Simulation summary

According to HSE06-D3(BJ)//r²SCAN+rVV10 with a ωB97M-V cluster correction, the reaction CH3* + H* → CH4(g) (recombinative desorption) at the two atoms of one dimer (Si-CH3 and Ge-H) on otherwise Cl-passivated Si(001)-(2 × 1) surface (periodic cell with a 2.36 nm² cross section) (remark: not checked against measurements; other bonds change too; the surface rearranged as it relaxed) has a reaction energy (to the separated products) of 1.77 eV, a reaction energy (to the adsorbed products, before desorption) of 1.51 eV and a desorption energy of the gaseous product of 0.26 eV.

At the r²SCAN+rVV10//rev-vdW-DF2 level, CH3CH2CH2* → CH3CH2CH* + H* on Co(0001) (remark: the same calculation in rev-vdW-DF2 missed its lab check) shows an activation barrier from the adsorbed reactant of 0.68 eV.